Computed values

When W2EuCsO8 in C2/c is calculated with r2SCAN meta-GGA, the electric field gradient (EFG) V_zz at cesium nuclei is 4.25 ×10²¹ V/m², the EFG asymmetry parameter η at the Cs site is 0.50, the magnitude of e²qQ/h at the Cs site is 0.352 MHz, the max. NQR freq. (Cs) is 0.074 MHz, the electric field gradient (EFG) V_zz at tungsten nuclei is 30.3 ×10²¹ V/m² and the EFG asymmetry parameter η at the W site is 0.75.
When Ti4SiC2Sb in P-6m2 is calculated with r2SCAN meta-GGA, the electric field gradient (EFG) V_zz at silicon nuclei is -8.41 ×10²¹ V/m², the EFG asymmetry parameter η at the Si site is 0.00, the electric field gradient (EFG) V_zz at carbon nuclei is 0.15 ×10²¹ V/m², the EFG asymmetry parameter η at the C site is 0.00, the electric field gradient (EFG) V_zz at antimony nuclei is -26.5 ×10²¹ V/m² and the EFG asymmetry parameter η at the Sb site is 0.00.
We ran r2SCAN+rVV10 on TcK2Br6 in Fm-3m and found that its electric field gradient (EFG) V_zz at potassium nuclei is 0.00 ×10²¹ V/m², its electric field gradient (EFG) V_zz at technetium nuclei is -0.029 ×10²¹ V/m², its EFG asymmetry parameter η at the Tc site is 0.00, its magnitude of e²qQ/h at the Tc site is 0.091 MHz, its max. NQR freq. (Tc) is 0.015 MHz and its electric field gradient (EFG) V_zz at bromine nuclei is 30.4 ×10²¹ V/m².
When SrY3Zn4 in P4/mmm is calculated with r2SCAN meta-GGA, the electric field gradient (EFG) V_zz at strontium nuclei is -0.20 ×10²¹ V/m², the EFG asymmetry parameter η at the Sr site is 0.00, the magnitude of e²qQ/h at the Sr site is 1.45 MHz, the max. NQR freq. (Sr) is 0.242 MHz, the electric field gradient (EFG) V_zz at zinc nuclei is 1.26 ×10²¹ V/m² and the EFG asymmetry parameter η at the Zn site is 0.56.
We ran r2SCAN+rVV10 on PbKRb2Cl6 in P2_1/c and found that its electric field gradient (EFG) V_zz at rubidium nuclei is -1.86 ×10²¹ V/m², its EFG asymmetry parameter η at the Rb site is 0.51, its magnitude of e²qQ/h at the Rb site is 6.02 MHz, its max. NQR freq. (Rb) is 3.14 MHz, its electric field gradient (EFG) V_zz at potassium nuclei is 0.60 ×10²¹ V/m² and its EFG asymmetry parameter η at the K site is 0.27.
We ran r2SCAN meta-GGA on BiBa3O6 in R-3 and found that its electric field gradient (EFG) V_zz at bismuth nuclei is -2.56 ×10²¹ V/m², its EFG asymmetry parameter η at the Bi site is 0.00, its magnitude of e²qQ/h at the Bi site is 26.2 MHz, its max. NQR freq. (Bi) is 4.36 MHz, its electric field gradient (EFG) V_zz at oxygen nuclei is 6.31 ×10²¹ V/m² and its EFG asymmetry parameter η at the O site is 0.44.
When SbI3Cl8 in P-1 is calculated with r2SCAN+rVV10, the electric field gradient (EFG) V_zz at antimony nuclei is 10.3 ×10²¹ V/m², the EFG asymmetry parameter η at the Sb site is 0.42, the magnitude of e²qQ/h at the Sb site is 135 MHz and the max. NQR freq. (Sb) is 39.2 MHz.
We ran r2SCAN meta-GGA on MnTaTi3 in C2/m and found that its electric field gradient (EFG) V_zz at tantalum nuclei is 4.61 ×10²¹ V/m², its EFG asymmetry parameter η at the Ta site is 0.32, its magnitude of e²qQ/h at the Ta site is 353 MHz, its max. NQR freq. (Ta) is 74.9 MHz, its electric field gradient (EFG) V_zz at manganese nuclei is 2.36 ×10²¹ V/m² and its EFG asymmetry parameter η at the Mn site is 0.36.
When TiTl2KBr6 in P-1 is calculated with r2SCAN+U+rVV10, the electric field gradient (EFG) V_zz at potassium nuclei is 1.36 ×10²¹ V/m², the EFG asymmetry parameter η at the K site is 0.08, the magnitude of e²qQ/h at the K site is 1.98 MHz, the max. NQR freq. (K) is 0.993 MHz, the electric field gradient (EFG) V_zz at thallium nuclei is 2.97 ×10²¹ V/m² and the EFG asymmetry parameter η at the Tl site is 0.33.
We ran r2SCAN meta-GGA on HfTl2Si3O9 in P6_3/m and found that its electric field gradient (EFG) V_zz at thallium nuclei is 9.37 ×10²¹ V/m², its EFG asymmetry parameter η at the Tl site is 0.00, its electric field gradient (EFG) V_zz at hafnium nuclei is -4.48 ×10²¹ V/m², its EFG asymmetry parameter η at the Hf site is 0.00, its magnitude of e²qQ/h at the Hf site is 365 MHz and its max. NQR freq. (Hf) is 78.2 MHz.
When Fe2O(PO4) in C2/c is calculated with r2SCAN+U, the electric field gradient (EFG) V_zz at phosphorus nuclei is 0.93 ×10²¹ V/m² and the EFG asymmetry parameter η at the P site is 0.02.
We ran r2SCAN meta-GGA on CaAgInF6 in P42nm and found that its electric field gradient (EFG) V_zz at silver nuclei is 3.66 ×10²¹ V/m², its EFG asymmetry parameter η at the Ag site is 0.96, its electric field gradient (EFG) V_zz at calcium nuclei is 1.69 ×10²¹ V/m², its EFG asymmetry parameter η at the Ca site is 0.07, its magnitude of e²qQ/h at the Ca site is 1.66 MHz and its max. NQR freq. (Ca) is 0.356 MHz.